Computed values

the reaction SiClN(CH3)2* → SiN(CH3)2* + Cl* on Si-terminated Mo3Si(110)
functional: RPBE//rev-vdW-DF2
intrinsic activation energy of the surface step, from the adsorbed reactant: 0.38 eV

CH$_{3}$N(CH)CH$_{3}$* dissociation to CH$_{3}$N(C)CH$_{3}$* + H* at the (110) surface of tungsten
functional: RPBE//rev-vdW-DF2
intrinsic activation energy of the surface step, from the adsorbed reactant: 0.36 eV

reaction Mo(PhEt)2* → Mo(cyclo[C(CHCH3)CHCHCHCHCH])(PhEt)* + H* on Mo(321), PhEt: ethylbenzene
functional: r²SCAN+rVV10//rev-vdW-DF2
remark: the same calculation in rev-vdW-DF2 missed its lab check
intrinsic activation energy of the surface step, from the adsorbed reactant: 0.43 eV
transition-state energy relative to the gas-phase reactant: -5.95 eV

reaction AlH3(N(CH3)3)* → AlH3* + N(CH3)3* on Al/Ni-terminated NiAl(110) precovered with 1.2 acac per nm², 1.64 nm² cell, acac: acetylacetonate
functional: RPBE//rev-vdW-DF2
remark: only an estimate, as no saddle converged
intrinsic activation energy of the surface step, from the adsorbed reactant: 0.49 eV
transition-state energy relative to the gas-phase reactant: -0.42 eV

the reaction CCN* → C2* + N* on Si-terminated tetragonal MoSi2(112)
functional: optB88-vdW//rev-vdW-DF2
remark: the same calculation in rev-vdW-DF2 missed its lab check; a much lower path may exist
intrinsic activation energy of the surface step, from the adsorbed reactant: 1.70 eV

the reaction CH3C* → CH3* + C* on Si-terminated HfSi(210) (axes b < c < a)
functional: rev-vdW-DF2
remark: this method missed its lab check
intrinsic activation energy of the surface step, from the adsorbed reactant: 2.00 eV

surface decomposition of SiH$_{2}$CH$_{3}$* to SiHCH$_{3}$* + H* on the Si termination of NiSi$_{2}$(111)
functional: r²SCAN+rVV10//rev-vdW-DF2
remark: the same calculation in rev-vdW-DF2 missed its lab check
intrinsic activation energy of the surface step, from the adsorbed reactant: 0.85 eV

CCHCH$_{2}$O* dissociation to CCHCHO* + H* at the (0001) surface of cobalt
functional: RPBE//rev-vdW-DF2
intrinsic activation energy of the surface step, from the adsorbed reactant: 0.89 eV